Calculated properties

Formula & Space group & Functional & Calculated E$_{gap}$ [eV] \\
\hline
Ca3 Pd1 Si3 & C2/m, #12 & r2SCAN & 0.00 \\